Calculated properties

crystal & system & theory & remark & ΔE$_{TS}$ relative to the clean surface (gas-phase reference for both) [eV] \\
\hline
H loss from adsorbed (CH3)2NNH2 to give CH3N(CH2)NH2* and H* on Mo(110) after preadsorption of 2.3 C5H5 per nm² & 1.75 nm² of surface per periodic cell & rev-vdW-DF2 & this method missed its lab check on clean surfaces' barriers; the clean surface's cell may differ in width & 0.56 \\
the reaction Rh(CH2CHCH2)3* + O* → Rh(CH2CHCH2)2* + CH2CH(CH2)O* on Rh(211) precovered with 7.9 O per nm² & 1.78 nm² cell & RPBE//rev-vdW-DF2 & the barrier may be far too high, as the path may not begin at the reactant's lowest pose; the surface itself rearranges; the layer rearranges into a higher form than its reference, and a lower one may exist; only an estimate, as no saddle converged; it binds differently on the clean surface; the clean surface's cell may differ in width; the clean surface's value is doubtful & 4.51 \\
the reaction Ir(MeCp)(cod)* → Ir(cyclo[C(CH2)CHCHCHCH])(cod)* + H* on Ir(111) precovered with 3.7 NH per nm² & 1.61 nm² cell, cod: 1,5-cyclooctadiene & RPBE//rev-vdW-DF2 & the layer has a lower arrangement that the search missed; the search may have missed a lower arrangement of the layer; it binds differently on the clean surface & 0.92 \\
reaction Ru(Me-amd)2(CO)2* → Ru(Me-amd)(CO)2* + Me-amd* on Ru(0001) precovered with 3.8 NH per nm² & 1.59 nm² cell, Me-amd: N,N'-dimethylacetamidinate & rev-vdW-DF2 & this method missed its lab check on clean surfaces' barriers; the barrier may be far too high, as the path may not begin at the reactant's lowest pose; the clean surface was searched harder than the layer; DFT didn't follow the whole path & 1.24 \\